Computed values

| crystal | space group | case | method | remark | result |
|---|---|---|---|---|---|
| polar orthorhombic (Pca21) ZrO2 with Mn on 6.25% of the cation sites and compensating vacancies on 3.12% of the O sites | - | stress-free, one quasi-random Zr30Mn2O62 cell, uniform polarization reversal with oxygen crossing the cation planes, through Pbcm | HSE06 on r²SCAN+rVV10 geometries | not checked against measurements | switching barrier 150.0 meV per formula unit |
| a Si vacancy near the interface of pseudomorphic Si0.75Ge0.25 on Si(001) | - | 2.1 Å into the Si0.75Ge0.25 from interface 1, at a site bonded to 4 Si | r2SCAN | one site in one model; a nearby site is lower; a lower state of another sort isn't counted; the same calculation in HSE06 missed its lab check | effective correlation energy U (charge +1) 0.03 eV; effective correlation energy U (charge 0) 0.58 eV; effective correlation energy U (charge -1) 0.07 eV |
| bare C54-TiSi2(001) | - | H2O adsorbed on a full inhibitor layer of (dimethylamino)trimethylsilane (bound by SiMe3(NMe2) → SiC3H9* + C2H6N*; 1.3 per nm²), 1.57 nm² cell | RPBE//r²SCAN+rVV10 | r2SCAN+rVV10 missed its lab check on layers' densities and losses; the slab has a lower form | molecular adsorption energy (negative if bound) -0.08 eV |
| gas-phase ligand exchange Cu(P(CH3)3)Cp + AlH3 → CuH(P(CH3)3) + AlH2Cp | - | - | collision-limit rate theory on r²SCAN-D4//ωB97X-D3(BJ) | not checked against measurements; no saddle was found, and the real rate may be far lower; one step's saddle wasn't found in DFT | log10 of an upper bound on the rate constant in cm³ molecule⁻¹ s⁻¹ (100 °C, high-pressure limit) -13.8; log10 of an upper bound on the rate constant in cm³ molecule⁻¹ s⁻¹ (200 °C, high-pressure limit) -12.6; log10 of an upper bound on the rate constant in cm³ molecule⁻¹ s⁻¹ (300 °C, high-pressure limit) -11.8; log10 of an upper bound on the rate constant in cm³ molecule⁻¹ s⁻¹ (400 °C, high-pressure limit) -11.3 |
| gas-phase ion-pair formation e⁻ + MoOCl(NEtMe) → MoO(NEtMe)⁺ + Cl⁻ + e⁻ | - | - | r²SCAN-D4//ωB97X-D3(BJ) | not checked against measurements; a ground state's spin is unsure | thermochemical threshold energy at 0 K 8.09 eV |
| amorphous In-Ga-Zn oxide (In:Ga:Zn = 2:1:1) | - | H atom (neighbours Ga at 1.62 Å (which has 3 O), Zn at 1.99 Å (4 O); nearest O at 2.55 and 2.68 Å) at an O vacancy holding one H (charge +1; as H on metal; the missing O was bonded to 2 Ga and 1 Zn; nearest metals Ga at 1.8 Å, Zn at 1.9 Å, Ga at 2.6 Å, Ga at 2.7 Å and Ga at 3.7 Å) | HSE06 on r²SCAN geometries | such values missed their lab check, which had only other elements; a learned potential made the glass | quadrupole coupling C_Q of ²H 0.058 MHz; field-gradient asymmetry η 0.29 |
| Ga₂O₃ in non-crystalline form | - | reaction Ga-O + H2O → Ga-OH + H-O of one molecule with one Ga-O bond, at one 1.79 Å bond picked for a low product, with the attacked Ga bonded to 4 O, and the leaving O to 2 Ga at an angle of 103° to the bond, with the molecule beside it, before it reacts | r²SCAN+rVV10 | a learned potential made the glass; other bonds change too | Bader charge of the attacked Ga 1.91 e; Bader charge of the leaving O -1.25 e; Bader charge of the molecule's O -1.31 e; Bader charge of the transferred H 0.65 e |
| C | Fd-3m | K on C's site, charge +1, 2 unpaired electrons, no free-carrier scattering, 1e20 defects/cm³ | HSE06 (partly with r²SCAN force constants) + T-matrix and Boltzmann transport | the same calculation in r2SCAN missed its lab check on dopants that give free carriers; leaves out scattering by the defect's spin or reorientation; from a small supercell, whose images affect the defect strongly; rough, as it relaxed to another structure than r2SCAN's; that move may be an artifact of one k-point | mean phonon-defect scattering rate from the mass change alone (4 THz) 0.23 ns⁻¹; mean phonon-defect scattering rate from the mass change alone (6 THz) 1.5 ns⁻¹; mean phonon-defect scattering rate from the mass change alone (8 THz) 6.8 ns⁻¹; mean phonon-defect scattering rate from the mass change alone (12 THz) 120 ns⁻¹; mean phonon-defect scattering rate from the mass change alone (16 THz) 140 ns⁻¹; mean phonon-defect scattering rate from the mass change alone (24 THz) 69 ns⁻¹ |
| ZnGaInO₄ | P2/m | Nᵢ center, cation-ordered cell, lowest-energy image of the migration path | r2SCAN | a rival form or path lies close; not checked against measurements | relaxation volume (charge +3, Fermi level at the valence band top) 24.9 Å³; relaxation volume (charge +3, Fermi level at the conduction band bottom) 34.3 Å³ |
| reaction RhCp(CO)2* → Rh(cyclo[CCHCHCHCH])(CO)2* + H* on Rh(111) precovered with 5.7 CO per nm² | - | slab cell with a surface area of 1.57 nm² | r²SCAN+rVV10//rev-vdW-DF2 | the same calculation in rev-vdW-DF2 missed its lab check on clean surfaces' barriers; the barrier may be too high, as the path starts above the reactants' lowest state; the slab's lower magnetic state isn't used | activation barrier from the adsorbed reactant 0.72 eV; reverse activation barrier from the separately adsorbed products 1.47 eV; energy of the transition state relative to the gas-phase reactant -3.20 eV |
| gas-phase BO₂ fragmenting into BO and atomic oxygen | - | - | PBE0-D3(BJ)//ωB97X-D3(BJ) | not checked against measurements | bond dissociation energy at 0 K 5.66 eV |
| gaseous pyridine⁺ | - | doublet, cation of: pyridine | ωB97X-D3(BJ) | - | zero-point energy 2.384 eV |
| Si₂CN₄ | Aea2 | B_C center | r2SCAN | - | Bader charge of the B atom (defect charge -1) 2.26 e |
| Al-terminated Al₃Ta(110) with one Ta atom 4.0 Å below the surface replaced by N | - | nitrogen relaxes away from the ideal site | RPBE on rescaled rev-vdW-DF2 geometries | the same calculation in rev-vdW-DF2 missed its lab check on pure metals | substitution energy (N taken from gaseous NH3 minus 3/2 H2, Ta returned to solid Ta) 2.49 eV |
| (Ca, Ta):ZrO₂, antipolar orthorhombic Pbca, Ca/(all cations) = 3.12%, Ta/(all cations) = 6.25% | - | fully relaxed, single Zr₂₉Ta₂CaO₆₄ SQS | LDA | not checked against measurements | shortest edge of the pseudocubic cell 4.982 Å; middle edge of the pseudocubic cell 5.030 Å; longest edge of the pseudocubic cell 5.207 Å |
| Σ61 (954)[-111] symmetric tilt grain boundary in bcc Ta | - | - | r²SCAN + Landauer transport | this method missed its lab check; may depend on the cell's size | specific resistance 0.525 fΩ m²; mean electron reflection probability 47.5 %; Landauer conductance per area 0.9047 ×10¹⁵ S/m² |
| a-HfO₂ with OH coverage of 6.7 nm⁻² | - | intact adsorbed iPrOH, coverage 0.84 × 10¹⁴ cm⁻² | r²SCAN on r²SCAN+rVV10 geometries | one small patch, and a learned potential made the glass | shift of the vacuum level by the adsorbate (relative to the adsorbate-free surface) -0.17 eV |
| dissociative electron attachment to gas-phase Ba(OH)₂ forming OH⁻ and Ba(OH) | - | - | r²SCAN-D4//ωB97X-D3(BJ) | not checked against measurements | thermochemical threshold energy at 0 K 2.82 eV |
| bare NiAl (110) substrate | - | Cl atom (in ClSn; bonded to Sn, and to Al of the surface) of reacted SnCl4 (split into Cl3Sn (on Al and Ni) and Cl (on Al and Ni)), coverage 1.08 × 10¹⁴ cm⁻² | PBEsol ΔSCF on r²SCAN+rVV10 geometries | its lab check passed, but had no case like this; other products may be lower | core-level Cl 2p3/2 binding energy (from the Fermi level, calibrated to one measured line) 198.47 eV |
| 6R-CaSi₂ | - | orientation-averaged, single crystal, diffuse surface scattering (p = 0) | r²SCAN + a Boltzmann size-effect model | not checked against measurements; its bulk resistivity comes from a calculation that missed its lab check | thin-film resistivity at 295 K (5 nm thick) 78.4 μΩ cm; thin-film resistivity at 295 K (10 nm thick) 54.3 μΩ cm; thin-film resistivity at 295 K (20 nm thick) 40.9 μΩ cm; thin-film resistivity at 295 K (50 nm thick) 32.3 μΩ cm |
| ordered In₀.₇₅Al₀.₂₅As | P4̄3m | Fe_In center, ordered alloy | HSE06 | this method missed its lab check on levels | zero phonon line (electron capture at charge 0) 0.62 eV; relaxation energy (electron capture at charge 0) 0.12 eV; mean phonon energy (electron capture at charge 0) 29 meV; lower bound on the Huang Rhys factor (electron capture at charge 0) 4.2; classical barrier to nonradiative capture (electron capture at charge 0) 0.51 eV; emission peak if radiative (electron capture at charge 0) 0.50 eV |
| gaseous Si(OCH3)2(OSiH3)(CH2CH2CH3) | - | - | ωB97X-D3(BJ) | - | dipole moment 1.49 D |
| model ruthenium native oxide, disordered RuO₂ on Ru(0001), OH density 3.8 per nm² | - | reaction O-H* + MoF6 → O-MoF5* + HF, 10 Pa gas pressure, 1.57 nm² cell | transition-state theory on r²SCAN+rVV10 | this method missed its lab check on sticking probabilities; a higher saddle may lie on the way; a structure isn't fully relaxed; one patch of a glass that a learned potential made; the reference surface relaxed to a lower form | log10 of the net rate per site in s⁻¹, ignoring competing reactions (150 °C) 4.2; log10 of the net rate per site in s⁻¹, ignoring competing reactions (250 °C) 4.2; log10 of the net rate per site in s⁻¹, ignoring competing reactions (350 °C) 4.2; log10 of the net rate per site in s⁻¹, ignoring competing reactions (450 °C) 4.1 |
| the gas-phase dissociative electron attachment e⁻ + BH2(OEt) → BH(OEt)⁻ + H | - | - | r²SCAN-D4//ωB97X-D3(BJ) | not checked against measurements | thermochemical threshold energy at 0 K 4.27 eV |
| reaction Ir(EtCp)(cod)* → Ir(EtCp)* + cod* on Ir(111) | - | cod: 1,5-cyclooctadiene | harmonic transition-state theory on RPBE//rev-vdW-DF2 | DFT didn't follow the whole path | log10 of the backward rate constant in s⁻¹ (300 °C, per site at unit coverages) -15.8; log10 of the reaction probability per collision from the gas (300 °C) -27.4 |
| gas-phase silylation reaction SiH₃N(CH₃)₂ + SiHCl₃ → SiH₃SiCl₃ + HN(CH₃)₂ | - | - | ωB97M-V on a saddle from the learned potential OrbMol-v2 | not checked against measurements; DFT didn't confirm this saddle | transition-state electronic energy relative to the separated reactants (singlet path, step 2 of 2) 92.4 kJ/mol |
| nitrogen-on-oxygen substitutional defect in amorphous indium-gallium-zinc oxide (In:Ga:Zn molar ratio of 1:1:2) | - | O site with d(O–Zn) = 1.97 Å and d(O–In) = 2.12, 2.17, 2.30 Å in the defect-free cell | DD-PBE0 | a learned potential made the glass; not checked against measurements, and a related check on crystals missed; one site in one model | transition level below conduction band (+1/-1) 1.41 eV; transition level above valence band (+1/-1) 2.04 eV |
| amorphous Si₃N₄ with surface densities of 4.3 NH₂ and 4.3 NH per nm² | - | (tert-butylimido)tris(dimethylamido)tantalum adsorbed, 10 Pa gas pressure, 1.16 nm² cell | transition-state theory on HSE06-D3(BJ)//r²SCAN+rVV10 | not checked against measurements; crowded by its periodic images; one patch of a glass that a learned potential made; the slab has a lower form | log10 of the equilibrium fractional coverage by the intact molecule, ignoring reactions (250 °C) -3.8 |
| two-atom system of uncharged He and N in free space | - | spin-polarized (unrestricted), lowest state found | scalar-relativistic r²SCAN | - | net number of unpaired spins (0.6 Å apart) 1; net number of unpaired spins (0.7 Å apart) 1; net number of unpaired spins (0.8 Å apart) 1; net number of unpaired spins (0.9 Å apart) 1; net number of unpaired spins (1 Å apart) 1; net number of unpaired spins (1.1 Å apart) 1 |
| gallium-doped Hf₀.₅Zr₀.₅O₂, monoclinic P21/c polymorph, 18.8% cation-site substitution, 4.69% of O sites vacant as compensation | - | fully relaxed, single Hf₁₃Zr₁₃Ga₆O₆₁ SQS | r²SCAN+rVV10 | - | effective coordination number of O 3.2; mean bond length of O 2.085 Å |
| gas-phase dissociative ionization e⁻ + SiMe(NEt2) → Si(NEt2)⁺ + CH3 + 2 e⁻ | - | - | ωB97M-V//ωB97X-D3(BJ) | not checked against measurements | thermochemical threshold energy at 0 K 9.05 eV |
| bare TiN(100) | - | reaction WF6 → WF5* + F* at a full inhibitor layer of aniline (bound by aniline → C6H6N* + ½ H2; 4.5 per nm²), 1.78 nm² cell, gas at 10 Pa | transition-state theory on rev-vdW-DF2//r²SCAN+rVV10 | not checked against measurements; from a constrained structure, not a true saddle; other bonds change too; the top may be a constrained point on the way into the layer; with estimated vibrations | log10 of the reverse rate constant in s⁻¹ (400 °C) -4.5 |